Simulation summary

| Formula | Symmetry | Case | Theory | Calculated band gap [eV] |
|---|---|---|---|---|
| Zr₂CS₂ | P3̄m1 | - | r2SCAN | 0.00 |
| LiAs3O8 | C2/c | start: r²SCAN | GW (G₀W₀@r²SCAN) | 3.92 |